Task: estimate the r2SCAN on HSE06 geometries result for a vacancy of Ga in β-Ga2O3 (C2/m) (charge 0, spin 1/2, on the Ga site with 4 O at a mean 1.84 Å, about C1 symmetry, nucleus: Ga with 6 O at 1.92 to 2.20 Å, 2.2 Å from the atom with the most spin) (remark: this charge is never the stable one; the sign means little, as η is near 1).
Answer: ⁶⁹Ga quadrupole coupling constant -18.9 MHz

Task: estimate the HSE result for a pair made of substitutional Sn on the Ga site and a Ga vacancy defect in wurtzite GaN (charge -1, spin 1/2, about C1 symmetry, nucleus: Ga with 4 N at 1.92 to 1.96 Å, 1.92 Å from the atom with the most spin, the lower in isotropic coupling's size of 2 such).
Answer: ⁶⁹Ga quadrupole coupling constant 13.7 MHz, quadrupolar asymmetry parameter η_Q 0.37, spin-up minus spin-down electron count in the atom's Voronoi cell -0.005 electrons, N_s↑ − N_s↓ in the atom's PAW sphere -0.006 electrons, PAW-sphere p spin population of the atom -0.011 electrons and integrated d spin density inside the atomic PAW sphere 0.009 electrons

Task: estimate the HSE result for W on In's site next to a vacancy of Ga in InGaZnO4 (P2/m) (Ga and Zn ordered in rows, charge +2, spin 1, on the In site with 6 O at a mean 2.19 Å, about C1 symmetry, nucleus: Ga with 5 O at 1.86 to 2.17 Å, 4.01 Å from the atom with the most spin).
Answer: ⁶⁹Ga quadrupole coupling constant -13.2 MHz, quadrupolar asymmetry parameter η_Q 0.89, spin-up minus spin-down electron count in the atom's Voronoi cell -0.011 electrons, N_s↑ − N_s↓ in the atom's PAW sphere -0.005 electrons, PAW-sphere p spin population of the atom -0.011 electrons and integrated d spin density inside the atomic PAW sphere 0.001 electrons